When LiCuSc₂Se₄ (#121) (under +1.8% shear between [100] and [001]) is calculated with PBEsol, the strain energy Es is 0.270 meV atom⁻¹ and the shearing stress (τ) is 0.196 GPa.
We ran r²SCAN on ordered Cd₀.₄Hg₀.₄Zn₀.₂S (#160) (+1.5% (0001) biaxial strain, out-of-plane dimension fixed) and found that its strain energy Es is 4.498 meV atom⁻¹ and its average of the two in-plane principal stresses (tension taken as positive) is 1.910 GPa.
We ran PET-MAD-S 1.6+D3(BJ) (machine-learned potential) on PoTeSe₄ (#10) (under +5.4% shear between [100] and [010]) and found that its strain energy Es is 5.760 meV atom⁻¹ and its shearing stress (τ) is 1.210 GPa.
When ordered MoS₀.₅SeTe₀.₅ (#160) (+2.4% (0001) biaxial strain, out-of-plane dimension fixed) is calculated with r2SCAN+D3(BJ)-ATM, the strain energy Es is 16.18 meV atom⁻¹ and the average of the two in-plane principal stresses (tension taken as positive) is 4.873 GPa.
When CdBe₂S₂Se (#44) (+1.6% strain along [100], no Poisson relaxation) is calculated with PBEsol, the strain energy Es is 1.803 meV atom⁻¹ and the σ (uniaxial, tension positive) is 1.988 GPa.
When CsCl-type LiPd (+3% (111) biaxial strain, out-of-plane dimension fixed) is calculated with PET-MAD-S 1.6 (machine-learned potential), the strain energy Es is 12.20 meV atom⁻¹ and the average of the two in-plane principal stresses (tension taken as positive) is 4.793 GPa.
We ran r²SCAN on Cs₂GeF₂Cl₄ (#139) ((001)-plane biaxial strain: +2%) and found that its strain energy Es is 0.991 meV atom⁻¹ and its average of the two in-plane principal stresses (tension taken as positive) is 0.264 GPa.
When 2H-WS₂ (#194) ((0001)-plane biaxial strain: -2%) is calculated with vdW-DF3-opt1, the strain energy Es is 14.33 meV atom⁻¹ and the average of the two in-plane principal stresses (tension taken as positive) is -6.399 GPa.
When Ba2Bi3 (Immm) (-2% biaxial strain in the (001) plane) is calculated with MACE-MPA-0 (machine-learned potential), the strain energy Es is 8.288 meV atom⁻¹ and the average of the two in-plane principal stresses (tension taken as positive) is -1.713 GPa.
When CrC (#225) ((110)-plane biaxial strain: +1.6%) is calculated with PET-OMat-S (machine-learned potential), the strain energy Es is 7.808 meV atom⁻¹ and the average of the two in-plane principal stresses (tension taken as positive) is 8.862 GPa.
When MgZn4Se5 (I-4m2) (-4.5% biaxial strain in the (001) plane, other dimensions held) is calculated with PET-MAD-S 1.6 (machine-learned potential), the strain energy Es is 41.38 meV atom⁻¹ and the average of the two in-plane principal stresses (tension taken as positive) is -6.938 GPa.
We ran Stillinger-Weber (force field) on wurtzite ZnS (+2.4% strain along [112̄0], no Poisson relaxation) and found that its strain energy Es is 3.591 meV atom⁻¹ and its σ (uniaxial, tension positive) is 2.393 GPa.
We ran PBEsol on Sc₂AlN₃ (#164) ((0001)-plane biaxial strain: +0.8%) and found that its strain energy Es is 2.102 meV atom⁻¹ and its average of the two in-plane principal stresses (tension taken as positive) is 4.175 GPa.
We ran r²SCAN on Ba2TlTaO6 (Fm-3m) (+1.6% uniaxial strain along [001], other dimensions held) and found that its strain energy Es is 2.651 meV atom⁻¹ and its σ (uniaxial, tension positive) is 3.430 GPa.
When MgAg₂GeSe₄ (#82) (+1.6% strain along [100], no Poisson relaxation) is calculated with PBEsol, the strain energy Es is 1.326 meV atom⁻¹ and the σ (uniaxial, tension positive) is 1.046 GPa.
We ran PBEsol on TiSi2C3 (P3m1) (+1% biaxial strain in the (10-10) plane) and found that its strain energy Es is 2.976 meV atom⁻¹ and its average of the two in-plane principal stresses (tension taken as positive) is 4.285 GPa.
We ran PET-OMat-S (machine-learned potential) on ordered ReSTe₀.₇₅Se₀.₂₅ (#160) ((0001)-plane biaxial strain: -0.5%) and found that its strain energy Es is 0.544 meV atom⁻¹ and its average of the two in-plane principal stresses (tension taken as positive) is -0.853 GPa.
We ran r²SCAN on B3 BeTe (+0.75% uniaxial deformation along [001]) and found that its strain energy Es is 0.313 meV atom⁻¹ and its σ (uniaxial, tension positive) is 0.606 GPa.
When 33R-SiC (#160) ((112̄0)-plane biaxial strain: -0.5%) is calculated with PBEsol, the strain energy Es is 0.889 meV atom⁻¹ and the average of the two in-plane principal stresses (tension taken as positive) is -2.772 GPa.
When ScMnAsO (#129) ((001)-plane biaxial strain: -0.5%) is calculated with HSE06 (remark: doubtful), the strain energy Es is 0.553 meV atom⁻¹ and the average of the two in-plane principal stresses (tension taken as positive) is -1.033 GPa.
When sphalerite-type CdSe ((111)-plane biaxial strain: +1.5%) is calculated with bond-order (force field), the strain energy Es is 3.439 meV atom⁻¹ and the average of the two in-plane principal stresses (tension taken as positive) is 1.319 GPa.
We ran PBEsol on BaGeAs₂O₈ (#12) ((001)-plane biaxial strain: +0.5%) and found that its strain energy Es is 0.384 meV atom⁻¹ and its average of the two in-plane principal stresses (tension taken as positive) is 0.878 GPa.
We ran PET-OMat-S (machine-learned potential) on full-Heusler TaFe₂Al (#225) ((110)-plane biaxial strain: +1.6%) and found that its strain energy Es is 8.827 meV atom⁻¹ and its average of the two in-plane principal stresses (tension taken as positive) is 6.656 GPa.
We ran LDA on hexagonal diamond Si (P63/mmc) (-1% uniaxial strain along [0001]) and found that its strain energy Es is 1.275 meV atom⁻¹ and its σ (uniaxial, tension positive) is -2.093 GPa.